First-principles data

| formula | space group | system | method | remark | result | observed |
|---|---|---|---|---|---|---|
| Ag2CeYSe4 | C2/m | - | MACE-MPA-0 (machine-learned potential) | - | volume 25 Å³ per atom | - |
| Hf2O5Se2Y2 | I4/mmm | at a pressure of 4 GPa | r²SCAN | - | volume 17 Å³ per atom | - |
| KO3Pb2Rb | R-3m | - | MACE-MPA-0 (machine-learned potential) | - | bulk modulus 17 GPa | - |
| Co2NiPt | C2/m | - | EAM (force field) | - | shear modulus (Hill average) 57.19 GPa; Young's modulus (Hill average) 156.2 GPa; Poisson's ratio (Hill average) 0.365; longitudinal speed of sound in a polycrystal 4.529 km/s; transverse speed of sound in a polycrystal 2.085 km/s; elastic Debye temperature 307.9 K | - |
| NZr | P63/mmc | uniaxially strained by -3% along [1-100] | GGA-PBE | without LO-TO splitting | highest zone-center phonon 621 cm⁻¹ | - |
| Al2Bi2Ni2O9 | Pbam | - | PBE+U | - | computed gap between filled and empty bands at the mesh's k-points, which can be wider than the band gap (0 if under 0.1 eV) 0.20 eV | - |
| Hf5Zr2N7 | C2/m | at 3 GPa | GGA-PBE | - | longest distance from Hf to its first shell of neighbours 2.277 Å; change in volume -1.107 % | - |
| CGeO4 | F-43m | - | GGA-PBEsol | - | elastic constant C11 180.3 GPa; elastic constant C12 143.9 GPa | - |
| Al3As5Ga3P | P3m1 | at the lattice parameters of In3Al3PAs5 | DFT-LDA | - | elastic constant C13 12.30 GPa; elastic constant C33 109.3 GPa; elastic constant C44 35.63 GPa; Poisson's ratio (Hill average) 0.159; longitudinal speed of sound in a polycrystal 4.992 km/s; transverse speed of sound in a polycrystal 3.179 km/s | - |
| BaSeTe | Fmmm | -0.5% isotropic strain within the (010) plane | PET-OMat-S (machine-learned potential) | - | energy relative to the unstrained cell 0.448 meV/atom; mean in-plane stress, positive in tension -0.393 GPa | - |
| AlCu3In2O6 | C2/m | - | r²SCAN | doubtful | hole mass (harmonic mean over directions) 3.348 m_e | - |
| MoO6W | P6/mmm | - | PET-OMAD-S (machine-learned potential) | - | shear modulus (Hill average) 106.4 GPa; Young's modulus (Hill average) 264.4 GPa; elastic constant C11 357.3 GPa; elastic constant C12 83.38 GPa; elastic constant C13 32.76 GPa; elastic constant C33 537.0 GPa | - |
| SnTe2Zn | - | nanosheet, in-plane εxx = εyy = +3% | GGA-PBE | doubtful | ionization energy 5.7 eV | - |
| CsCl-type InSb | - | - | GGA-PBEsol | - | lattice constant a 3.732 Å; density 7.559 g/cm³; mean distance to the nearest neighbour 3.232 Å | InSb (F-43m): density = 5.77 g/cm³ (300 K) |
| Au2Mn | I4/mmm | - | DFT-LDA | - | density of states within about 0.2 eV of the Fermi level 0.322 states/eV per atom; spin polarisation near the Fermi level -2.33 %; largest spin moment on one atom 3.578 μB | ordered moment = 3.04 μB (tetragonal, for Mn, 290 K) |
| La2NbSc | Pmm2 | - | PET-OMat-S (machine-learned potential) | - | volume 27 Å³ per atom | - |